Relaxed structures from a DFT study of interstitial S at the ⟨100⟩ edge dislocation in Ta (Im-3m)

They can include metastable forms and reference structures, such as a clean host or a free molecule. Learned potentials proposed many of the starting structures, and made any amorphous part.

The defect in the dipole's cell (STa408), relaxed in PBEsol with the first 202 atoms held:
409
Lattice="28.0768 0 0 0.112 27.8346 2.3206 0 0 9.2825" pbc="T T T"
Ta 1.74 1.215 2.318
Ta 12.309 1.242 2.318
Ta 5.327 1.472 2.318
Ta 8.729 1.502 2.318
Ta 14.313 3.249 2.318
Ta 27.883 3.274 2.318
Ta 3.347 3.497 2.319
Ta 10.697 3.538 2.317
Ta 7.019 3.828 2.317
Ta 16.106 5.436 2.319
Ta 19.435 5.353 2.319
Ta 22.764 5.365 2.319
Ta 26.097 5.458 2.318
Ta 1.37 5.593 2.318
Ta 12.763 5.572 2.317
Ta 4.778 5.749 2.321
Ta 9.258 5.774 2.313
Ta 17.836 7.697 2.318
Ta 21.106 7.659 2.319
Ta 24.381 7.711 2.319
Ta 14.589 7.81 2.318
Ta 27.636 7.831 2.318
Ta 2.739 8.019 2.319
Ta 11.427 8.005 2.315
Ta 5.71 8.284 2.317
Ta 8.484 8.375 2.315
Ta 19.503 10.005 2.319
Ta 22.727 10.01 2.32
Ta 16.317 10.117 2.317
Ta 25.921 10.127 2.32
Ta 0.963 10.323 2.319
Ta 13.211 10.316 2.317
Ta 4.005 10.595 2.318
Ta 10.188 10.617 2.316
Ta 7.082 10.804 2.316
Ta 2.404 12.882 2.318
Ta 11.787 12.89 2.317
Ta 5.515 13.109 2.318
Ta 8.672 13.114 2.316
Ta 3.933 15.4 2.317
Ta 10.266 15.406 2.318
Ta 7.101 15.495 2.317
Ta 5.497 17.825 2.317
Ta 8.721 17.83 2.318
Ta 7.118 20.176 2.318
Ta 5.461 22.47 2.318
Ta 8.789 22.482 2.318
Ta 7.131 24.783 2.318
Ta 5.442 27.041 2.318
Ta 8.841 27.06 2.318
Ta 3.553 1.359 4.638
Ta 10.469 1.425 4.638
Ta 7.043 1.525 4.638
Ta 1.551 3.376 4.639
Ta 12.562 3.352 4.638
Ta 5.207 3.688 4.639
Ta 8.789 3.801 4.638
Ta 21.1 5.344 4.639
Ta 17.769 5.387 4.64
Ta 24.431 5.407 4.639
Ta 14.436 5.5 4.639
Ta 27.765 5.52 4.638
Ta 11.097 5.629 4.637
Ta 3.053 5.663 4.64
Ta 6.778 5.936 4.645
Ta 16.206 7.748 4.639
Ta 19.47 7.666 4.639
Ta 22.744 7.674 4.64
Ta 26.014 7.767 4.639
Ta 1.161 7.909 4.639
Ta 12.992 7.902 4.637
Ta 4.266 8.111 4.638
Ta 9.918 8.076 4.635
Ta 7.119 8.6 4.637
Ta 17.903 10.046 4.639
Ta 21.115 9.994 4.641
Ta 24.33 10.056 4.641
Ta 14.75 10.207 4.638
Ta 27.495 10.216 4.64
Ta 2.487 10.444 4.639
Ta 11.692 10.442 4.636
Ta 5.509 10.768 4.638
Ta 8.679 10.779 4.637
Ta 0.867 12.76 4.639
Ta 13.315 12.758 4.638
Ta 3.943 13.016 4.638
Ta 10.246 13.026 4.637
Ta 7.096 13.143 4.637
Ta 5.514 15.464 4.637
Ta 8.687 15.472 4.638
Ta 3.894 17.779 4.637
Ta 7.109 17.841 4.638
Ta 10.322 17.789 4.639
Ta 5.48 20.161 4.638
Ta 8.754 20.169 4.639
Ta 7.124 22.491 4.639
Ta 5.441 24.76 4.639
Ta 8.823 24.775 4.639
Ta 3.726 26.98 4.638
Ta 10.546 27.007 4.639
Ta 7.143 27.07 4.639
Ta 1.74 1.215 6.959
Ta 12.309 1.242 6.959
Ta 5.327 1.472 6.959
Ta 8.729 1.501 6.959
Ta 14.313 3.249 6.96
Ta 27.883 3.274 6.959
Ta 3.347 3.497 6.96
Ta 10.697 3.538 6.958
Ta 7.019 3.828 6.959
Ta 16.106 5.436 6.96
Ta 19.435 5.353 6.96
Ta 22.764 5.365 6.96
Ta 26.097 5.458 6.959
Ta 1.37 5.593 6.959
Ta 12.763 5.572 6.958
Ta 4.778 5.749 6.962
Ta 9.258 5.774 6.954
Ta 17.836 7.697 6.96
Ta 21.106 7.659 6.961
Ta 24.381 7.711 6.96
Ta 14.589 7.81 6.959
Ta 27.636 7.831 6.959
Ta 2.739 8.019 6.96
Ta 11.427 8.005 6.956
Ta 5.71 8.284 6.958
Ta 8.484 8.375 6.956
Ta 19.503 10.005 6.96
Ta 22.727 10.01 6.962
Ta 16.317 10.117 6.959
Ta 25.921 10.127 6.961
Ta 0.963 10.323 6.96
Ta 13.211 10.316 6.958
Ta 4.005 10.595 6.959
Ta 10.188 10.617 6.957
Ta 7.082 10.804 6.958
Ta 2.404 12.882 6.959
Ta 11.787 12.89 6.958
Ta 5.515 13.109 6.959
Ta 8.672 13.114 6.957
Ta 3.933 15.4 6.958
Ta 10.266 15.406 6.959
Ta 7.101 15.495 6.958
Ta 5.497 17.825 6.958
Ta 8.721 17.83 6.959
Ta 7.118 20.176 6.959
Ta 5.461 22.47 6.96
Ta 8.789 22.482 6.959
Ta 7.131 24.783 6.959
Ta 5.442 27.041 6.959
Ta 8.841 27.06 6.96
Ta 3.553 1.359 9.279
Ta 10.469 1.425 9.279
Ta 7.043 1.525 9.279
Ta 1.551 3.376 9.28
Ta 12.562 3.352 9.279
Ta 5.206 3.688 9.28
Ta 8.789 3.801 9.279
Ta 21.1 5.343 9.28
Ta 17.769 5.387 9.281
Ta 24.431 5.407 9.279
Ta 14.436 5.5 9.28
Ta 27.765 5.52 9.279
Ta 11.097 5.629 9.277
Ta 3.053 5.663 9.281
Ta 6.778 5.936 9.285
Ta 16.206 7.748 9.28
Ta 19.47 7.666 9.28
Ta 22.744 7.674 9.281
Ta 26.014 7.767 9.28
Ta 1.161 7.909 9.28
Ta 12.992 7.902 9.277
Ta 4.266 8.111 9.279
Ta 9.918 8.076 9.276
Ta 7.119 8.6 9.277
Ta 17.903 10.046 9.279
Ta 21.115 9.994 9.281
Ta 24.33 10.056 9.282
Ta 14.75 10.207 9.279
Ta 27.495 10.216 9.28
Ta 2.487 10.444 9.28
Ta 11.692 10.442 9.277
Ta 5.509 10.768 9.279
Ta 8.679 10.779 9.277
Ta 0.867 12.76 9.28
Ta 13.315 12.758 9.279
Ta 3.943 13.016 9.279
Ta 10.246 13.026 9.278
Ta 7.096 13.143 9.278
Ta 5.514 15.464 9.278
Ta 8.687 15.472 9.279
Ta 3.894 17.779 9.278
Ta 7.109 17.841 9.278
Ta 10.322 17.789 9.28
Ta 5.48 20.161 9.279
Ta 8.754 20.169 9.28
Ta 7.125 22.491 9.279
Ta 5.441 24.76 9.28
Ta 8.823 24.775 9.28
Ta 3.726 26.98 9.279
Ta 10.546 27.007 9.279
Ta 7.143 27.07 9.279
Ta 19.383 0.778 2.319
Ta 22.775 0.793 2.324
Ta 15.951 0.921 2.317
Ta 26.238 0.957 2.317
Ta 17.716 3.106 2.318
Ta 21.093 3.053 2.319
Ta 24.466 3.123 2.318
Ta 21.121 12.337 2.32
Ta 17.956 12.428 2.318
Ta 24.293 12.431 2.32
Ta 14.851 12.635 2.318
Ta 27.406 12.636 2.319
Ta 19.55 14.715 2.319
Ta 22.707 14.714 2.318
Ta 16.437 14.944 2.318
Ta 25.825 14.943 2.32
Ta 0.828 15.189 2.319
Ta 13.371 15.195 2.318
Ta 21.135 17.026 2.319
Ta 18.038 17.222 2.318
Ta 24.224 17.222 2.319
Ta 15.013 17.513 2.319
Ta 27.273 17.499 2.319
Ta 2.311 17.705 2.317
Ta 11.905 17.715 2.319
Ta 19.748 19.493 2.319
Ta 22.538 19.54 2.319
Ta 16.796 19.825 2.32
Ta 25.511 19.799 2.319
Ta 0.604 19.995 2.319
Ta 13.624 20.015 2.319
Ta 3.848 20.124 2.318
Ta 10.383 20.136 2.318
Ta 18.94 22.091 2.323
Ta 23.514 22.076 2.32
Ta 26.873 22.242 2.319
Ta 15.439 22.258 2.32
Ta 2.133 22.378 2.319
Ta 12.107 22.397 2.318
Ta 21.211 24.024 2.321
Ta 17.505 24.315 2.319
Ta 24.898 24.36 2.318
Ta 0.351 24.565 2.319
Ta 13.898 24.589 2.318
Ta 3.76 24.715 2.319
Ta 10.504 24.735 2.318
Ta 19.483 26.34 2.319
Ta 22.901 26.368 2.319
Ta 15.903 26.606 2.319
Ta 26.492 26.628 2.319
Ta 1.988 26.885 2.318
Ta 12.268 26.924 2.318
Ta 21.523 21.855 4.444
Ta 17.681 0.835 4.639
Ta 21.074 0.767 4.639
Ta 24.495 0.861 4.64
Ta 14.154 1.069 4.639
Ta 28.018 1.084 4.639
Ta 19.401 3.064 4.639
Ta 22.782 3.077 4.639
Ta 16.023 3.167 4.639
Ta 26.163 3.189 4.639
Ta 19.535 12.36 4.639
Ta 22.71 12.365 4.64
Ta 16.393 12.517 4.638
Ta 25.86 12.521 4.639
Ta 21.127 14.683 4.637
Ta 17.974 14.803 4.638
Ta 24.283 14.805 4.637
Ta 14.907 15.075 4.636
Ta 27.364 15.069 4.636
Ta 2.371 15.306 4.639
Ta 11.828 15.314 4.639
Ta 19.536 17.046 4.644
Ta 22.723 17.045 4.64
Ta 16.531 17.391 4.637
Ta 25.75 17.376 4.635
Ta 0.741 17.613 4.636
Ta 13.47 17.623 4.637
Ta 21.106 19.183 4.613
Ta 23.99 19.697 4.641
Ta 18.291 19.758 4.649
Ta 15.218 19.93 4.634
Ta 27.083 19.919 4.635
Ta 2.219 20.069 4.638
Ta 12.01 20.083 4.637
Ta 17.084 22.208 4.622
Ta 25.203 22.165 4.624
Ta 0.472 22.319 4.641
Ta 13.772 22.335 4.638
Ta 3.797 22.429 4.639
Ta 10.452 22.448 4.638
Ta 19.408 24.059 4.635
Ta 15.634 24.495 4.633
Ta 26.69 24.468 4.637
Ta 2.066 24.65 4.639
Ta 12.193 24.673 4.639
Ta 21.175 26.311 4.637
Ta 17.738 26.42 4.638
Ta 24.676 26.48 4.64
Ta 0.215 26.764 4.637
Ta 14.051 26.786 4.635
Ta 23.04 24.164 4.658
Ta 19.384 0.779 6.96
Ta 22.775 0.793 6.956
Ta 15.95 0.922 6.962
Ta 26.239 0.958 6.962
Ta 17.716 3.105 6.96
Ta 21.092 3.053 6.96
Ta 24.467 3.123 6.96
Ta 21.122 12.334 6.961
Ta 17.955 12.424 6.96
Ta 24.293 12.427 6.961
Ta 14.85 12.636 6.959
Ta 27.406 12.636 6.96
Ta 19.547 14.709 6.961
Ta 22.712 14.708 6.96
Ta 16.432 14.941 6.96
Ta 25.83 14.939 6.96
Ta 0.824 15.192 6.959
Ta 13.372 15.197 6.96
Ta 21.139 16.993 6.96
Ta 18.018 17.199 6.961
Ta 24.248 17.196 6.96
Ta 15.007 17.522 6.961
Ta 27.275 17.51 6.959
Ta 2.307 17.705 6.959
Ta 11.906 17.714 6.96
Ta 19.737 19.451 6.961
Ta 22.556 19.466 6.959
Ta 16.755 19.819 6.962
Ta 25.534 19.799 6.96
Ta 0.603 20.004 6.96
Ta 13.619 20.021 6.96
Ta 3.846 20.123 6.959
Ta 10.386 20.135 6.959
S 21.161 21.532 6.962
Ta 18.759 22.068 6.962
Ta 23.589 22.054 6.96
Ta 26.861 22.247 6.96
Ta 15.443 22.266 6.961
Ta 2.135 22.38 6.961
Ta 12.108 22.399 6.96
Ta 21.208 24.02 6.96
Ta 17.441 24.358 6.961
Ta 24.922 24.367 6.959
Ta 0.35 24.566 6.96
Ta 13.9 24.59 6.96
Ta 3.758 24.715 6.96
Ta 10.507 24.735 6.96
Ta 19.481 26.334 6.96
Ta 22.897 26.373 6.96
Ta 15.885 26.621 6.96
Ta 26.499 26.636 6.96
Ta 1.988 26.886 6.959
Ta 12.27 26.924 6.958
Ta 17.682 0.834 9.281
Ta 21.08 0.768 9.282
Ta 24.491 0.857 9.281
Ta 14.159 1.065 9.28
Ta 28.019 1.084 9.28
Ta 19.402 3.064 9.281
Ta 22.782 3.075 9.28
Ta 16.023 3.168 9.281
Ta 26.163 3.189 9.28
Ta 19.535 12.36 9.281
Ta 22.71 12.365 9.283
Ta 16.393 12.517 9.28
Ta 25.86 12.52 9.281
Ta 21.128 14.683 9.283
Ta 17.975 14.804 9.283
Ta 24.284 14.805 9.283
Ta 14.906 15.074 9.282
Ta 27.364 15.069 9.284
Ta 2.371 15.306 9.279
Ta 11.827 15.313 9.28
Ta 19.537 17.048 9.276
Ta 22.723 17.045 9.279
Ta 16.53 17.391 9.284
Ta 25.75 17.375 9.283
Ta 0.741 17.613 9.283
Ta 13.469 17.623 9.283
Ta 21.108 19.186 9.306
Ta 23.99 19.696 9.279
Ta 18.292 19.759 9.273
Ta 15.217 19.93 9.288
Ta 27.082 19.918 9.285
Ta 2.219 20.068 9.281
Ta 12.01 20.083 9.282
Ta 17.085 22.209 9.301
Ta 25.202 22.165 9.296
Ta 0.471 22.319 9.281
Ta 13.772 22.335 9.282
Ta 3.796 22.429 9.281
Ta 10.451 22.448 9.28
Ta 19.408 24.059 9.287
Ta 23.041 24.166 9.263
Ta 15.633 24.496 9.288
Ta 26.69 24.468 9.282
Ta 2.066 24.65 9.281
Ta 12.194 24.673 9.281
Ta 21.175 26.312 9.284
Ta 17.739 26.42 9.282
Ta 24.676 26.48 9.281
Ta 0.216 26.764 9.281
Ta 14.05 26.787 9.283
Ta 21.521 21.858 9.481

The defect in the perfect supercell (STa252), relaxed in PBEsol with the first 48 atoms held:
253
Lattice="22.9729 0 0 11.4865 20.8855 0 0 0 9.2825" pbc="T T T"
Ta 11.487 2.321 0
Ta 9.846 4.641 0
Ta 13.127 4.641 0
Ta 8.205 6.962 0
Ta 11.487 6.962 0
Ta 14.768 6.962 0
Ta 6.564 9.283 0
Ta 16.409 9.283 0
Ta 21.332 11.603 0
Ta 24.614 11.603 0
Ta 22.973 13.924 0
Ta 22.973 18.565 0
Ta 11.487 0 2.321
Ta 11.487 4.641 2.321
Ta 9.846 6.962 2.321
Ta 13.127 6.962 2.321
Ta 18.05 9.283 2.321
Ta 27.896 9.283 2.321
Ta 19.691 11.603 2.321
Ta 22.973 11.603 2.321
Ta 26.255 11.603 2.321
Ta 21.332 13.924 2.321
Ta 24.614 13.924 2.321
Ta 22.973 16.244 2.321
Ta 11.487 2.321 4.641
Ta 9.846 4.641 4.641
Ta 13.127 4.641 4.641
Ta 8.205 6.962 4.641
Ta 11.487 6.962 4.641
Ta 14.768 6.962 4.641
Ta 6.564 9.283 4.641
Ta 16.409 9.283 4.641
Ta 21.332 11.603 4.641
Ta 24.614 11.603 4.641
Ta 22.973 13.924 4.641
Ta 22.973 18.565 4.641
Ta 11.487 0 6.962
Ta 11.487 4.641 6.962
Ta 9.846 6.962 6.962
Ta 13.127 6.962 6.962
Ta 18.05 9.283 6.962
Ta 27.896 9.283 6.962
Ta 19.691 11.603 6.962
Ta 22.973 11.603 6.962
Ta 26.255 11.603 6.962
Ta 21.332 13.924 6.962
Ta 24.614 13.924 6.962
Ta 22.973 16.244 6.962
Ta 6.57 0 -0.001
Ta 9.848 0 0
Ta 13.126 0.001 0
Ta 9.845 9.277 0.003
Ta 13.128 9.276 0.002
Ta 8.198 11.593 0.007
Ta 11.487 11.588 0.007
Ta 14.775 11.592 0.008
Ta 18.056 11.599 0.005
Ta 27.89 11.601 0.004
Ta 9.844 13.904 0.014
Ta 13.129 13.902 0.015
Ta 16.424 13.914 0.009
Ta 19.701 13.919 0.004
Ta 26.246 13.921 0.003
Ta 29.522 13.915 0.007
Ta 11.488 16.206 0.045
Ta 14.799 16.215 0.014
Ta 18.062 16.245 0.007
Ta 21.334 16.245 0.001
Ta 24.611 16.245 0.001
Ta 27.884 16.246 0.005
Ta 31.145 16.215 0.01
Ta 16.409 18.565 0.011
Ta 19.697 18.565 0.003
Ta 26.251 18.567 0.001
Ta 29.535 18.566 0.008
S 11.486 19.726 1.159
Ta 1.689 0.036 2.336
Ta 4.925 0 2.312
Ta 8.209 -0.002 2.319
Ta 14.763 0 2.318
Ta 18.052 0.001 2.309
Ta 21.286 0.036 2.33
Ta 6.576 2.32 2.315
Ta 9.848 2.32 2.32
Ta 13.126 2.32 2.319
Ta 16.398 2.32 2.313
Ta 3.315 2.351 2.31
Ta 19.66 2.352 2.306
Ta 22.972 2.36 2.275
Ta 8.214 4.644 2.317
Ta 14.758 4.646 2.317
Ta 4.938 4.651 2.313
Ta 18.035 4.652 2.312
Ta 21.331 4.664 2.305
Ta 24.616 4.662 2.306
Ta 6.57 6.965 2.317
Ta 16.403 6.966 2.316
Ta 19.685 6.974 2.313
Ta 22.972 6.978 2.314
Ta 26.262 6.973 2.313
Ta 8.204 9.278 2.323
Ta 11.486 9.271 2.326
Ta 14.769 9.278 2.323
Ta 21.332 9.289 2.318
Ta 24.615 9.288 2.317
Ta 6.555 11.594 2.327
Ta 9.846 11.58 2.328
Ta 13.127 11.58 2.328
Ta 16.419 11.593 2.328
Ta 8.179 13.888 2.339
Ta 11.487 13.864 2.35
Ta 14.793 13.887 2.337
Ta 18.062 13.92 2.325
Ta 27.884 13.921 2.325
Ta 16.427 16.238 2.335
Ta 19.696 16.247 2.324
Ta 26.249 16.246 2.322
Ta 29.518 16.24 2.333
Ta 31.163 18.539 2.345
Ta 18.055 18.566 2.322
Ta 21.334 18.564 2.321
Ta 24.613 18.565 2.321
Ta 27.89 18.566 2.321
Ta 9.771 16.111 2.363
Ta 13.201 16.112 2.368
Ta 14.784 18.539 2.351
Ta 11.488 18.145 2.725
Ta -0.002 -0.001 4.615
Ta 3.326 0.01 4.634
Ta 6.577 0.002 4.634
Ta 9.847 -0.001 4.64
Ta 13.126 0 4.64
Ta 16.398 0.003 4.632
Ta 19.648 0.009 4.63
Ta 1.66 2.335 4.583
Ta 4.947 2.335 4.631
Ta 8.213 2.323 4.638
Ta 14.76 2.322 4.638
Ta 18.027 2.337 4.625
Ta 21.312 2.334 4.579
Ta 6.577 4.649 4.633
Ta 16.395 4.649 4.631
Ta 3.298 4.657 4.621
Ta 19.675 4.658 4.62
Ta 22.972 4.651 4.619
Ta 4.933 6.972 4.632
Ta 18.04 6.972 4.631
Ta 21.329 6.971 4.628
Ta 24.616 6.971 4.628
Ta 9.844 9.273 4.647
Ta 13.129 9.272 4.648
Ta 19.688 9.287 4.638
Ta 22.974 9.29 4.636
Ta 26.257 9.287 4.637
Ta 18.056 11.6 4.645
Ta 27.891 11.599 4.645
Ta 19.698 13.922 4.644
Ta 26.248 13.921 4.644
Ta 18.067 16.239 4.649
Ta 21.336 16.244 4.641
Ta 24.61 16.245 4.641
Ta 27.877 16.239 4.647
Ta 16.43 18.552 4.646
Ta 19.696 18.565 4.64
Ta 26.249 18.566 4.639
Ta 29.517 18.554 4.644
Ta 8.2 11.593 4.654
Ta 11.486 11.576 4.656
Ta 14.775 11.592 4.654
Ta 9.828 13.88 4.673
Ta 13.146 13.876 4.673
Ta 16.429 13.912 4.66
Ta 29.517 13.914 4.659
Ta 11.487 16.152 4.742
Ta 14.8 16.204 4.688
Ta 31.147 16.207 4.684
Ta 13.195 18.53 4.759
Ta 32.754 18.534 4.755
Ta 1.706 0.032 6.847
Ta 21.264 0.035 6.843
Ta 3.312 2.358 6.919
Ta 19.659 2.361 6.915
Ta 22.972 2.414 6.859
Ta 4.943 4.652 6.944
Ta 18.031 4.653 6.943
Ta 21.313 4.69 6.93
Ta 24.632 4.687 6.93
Ta 19.684 6.974 6.948
Ta 22.974 6.99 6.947
Ta 26.26 6.973 6.949
Ta 4.943 0.012 6.958
Ta 8.211 0 6.964
Ta 14.764 0 6.963
Ta 18.03 0.013 6.956
Ta 6.583 2.327 6.956
Ta 9.85 2.32 6.962
Ta 13.124 2.321 6.962
Ta 16.392 2.326 6.953
Ta 8.212 4.645 6.959
Ta 14.761 4.643 6.959
Ta 6.569 6.966 6.958
Ta 16.403 6.966 6.958
Ta 8.203 9.279 6.966
Ta 11.486 9.276 6.967
Ta 14.771 9.278 6.965
Ta 21.331 9.293 6.955
Ta 24.616 9.293 6.956
Ta 6.554 11.594 6.971
Ta 9.843 11.594 6.975
Ta 13.13 11.594 6.975
Ta 16.419 11.594 6.972
Ta 8.189 13.908 6.981
Ta 11.488 13.914 6.984
Ta 14.784 13.908 6.983
Ta 18.064 13.917 6.972
Ta 27.883 13.917 6.97
Ta 9.827 16.231 7.019
Ta 13.147 16.232 7.023
Ta 16.433 16.229 6.977
Ta 19.7 16.243 6.965
Ta 26.247 16.242 6.965
Ta 29.512 16.23 6.972
Ta 11.489 18.566 6.986
Ta 14.812 18.556 6.973
Ta 18.062 18.562 6.971
Ta 21.334 18.565 6.963
Ta 24.614 18.566 6.963
Ta 27.883 18.564 6.968
Ta 31.133 18.556 6.968
Ta 22.971 0.422 8.875
Ta 1.716 2.454 9.239
Ta 21.259 2.454 9.235
Ta 3.297 0.027 9.256
Ta 16.404 0 9.281
Ta 19.675 0.027 9.251
Ta 4.942 2.326 9.269
Ta 8.21 2.319 9.281
Ta 14.764 2.319 9.279
Ta 18.032 2.327 9.268
Ta 6.576 4.644 9.277
Ta 16.398 4.646 9.278
Ta 3.308 4.678 9.264
Ta 19.667 4.678 9.266
Ta 22.972 4.702 9.253
Ta 4.932 6.971 9.276
Ta 18.04 6.973 9.276
Ta 21.332 6.986 9.275
Ta 24.614 6.986 9.275
Ta 19.691 9.288 9.28
Ta 22.973 9.295 9.277
Ta 26.256 9.287 9.28
Ta 13.173 18.531 9.271
Ta 32.771 18.53 9.265
